Calculated properties

Task: estimate the r2SCANh result for skutterudite cobalt triphosphide.
Answer: isotropic shear modulus 136 GPa, isotropic Young's modulus 319 GPa, isotropic Poisson's ratio 0.169, elastic constant C11 354 GPa, elastic constant C12 63.8 GPa and elastic constant C13 63.8 GPa